Crystal; Symmetry; System; Method; Remark; Result
In at a Σ = 13 (320)[001] symmetric tilt GB in face-centred cubic Cu; -; one solute atom per 0.69 nm²; RPBE; only its sign in r2SCAN was checked against measurements; Rice-Wang change in cleavage work per impurity atom (negative when embrittling), impurity left in place on cleavage -0.26 eV
gas-phase reaction BH3 → BH + H2; -; -; CCSD(T)//PBE0-D3(BJ); not checked against measurements; heat of reaction at 298 K (ΔH, negative if exothermic) 335.6 kJ/mol
beta-Ga2O3; C2/m; interstitial O, charge +1, spin 1/2, about C1 symmetry, nucleus: Ga with 6 O at 1.92 to 2.06 Å, 2.94 Å from the atom with the most spin; DD-PBE0 on HSE06 geometries; -; "⁶⁹Ga quadrupolar coupling constant C_Q -11.7 MHz; Voronoi spin population of the atom -0.002 electrons"
dissociative electron attachment to gas-phase ScCl3(C2H4) producing ScCl3⁻ and C2H4; -; -; CCSD(T)//ωB97X-D3(BJ); not checked against measurements; 0 K thermochemical threshold energy -0.87 eV
reaction Ni(dmap)* → Ni* + dmap* on Ni(111); -; dmap: 1-dimethylamino-2-propoxide; harmonic transition-state theory on r2SCAN+rVV10//rev-vdW-DF2; "the same calculation in rev-vdW-DF2 missed its lab check on barriers; close to its periodic image, so may depend on the cell's size; no saddle, as the path falls straight to the products"; "log10(k_f/s⁻¹) at 200 °C 5.5; log10(k_f/s⁻¹) at 300 °C 6.6; log10(k_f/s⁻¹) at 400 °C 7.3; log10 of the reverse rate constant in s⁻¹ at 300 °C, per site at unit coverages 9.0"
InF3(01-12); -; reaction In* + 3 F* + 2 pyridine(g) → In vacancy + InF3(py)2(g) (py = pyridine) at a top In atom (originally bonded to 6 F), 1.17 nm² cell; ωB97M-V//r2SCAN+rVV10; not checked against measurements; overall ΔE per removed atom 2.10 eV
Si-terminated bare CoSi2(111) surface (outermost trilayer Si-Co-Si); -; "surface Co atom (bonded to 7 Si, and to Cl and Mo of the adsorbate; 0.4 Å below the adsorbate-free surface's top heavy atom) beside reacted MoCl5 (split into Cl3Mo (on Co and Si), Cl (on Co and Si) and Cl (on Si)), coverage 0.91 per nm²"; RPBE ΔSCF on r2SCAN+rVV10 geometries; "its lab check passed, but had no case like this; other products may be lower"; Co 2p3/2 BE shift from the substrate signal -0.17 eV
gas-phase reaction [SiMe2]2 → 2 SiMe2; -; -; r2SCAN-D4//PBE0-D3(BJ); not checked against measurements; dissociation enthalpy at 298 K 257.0 kJ/mol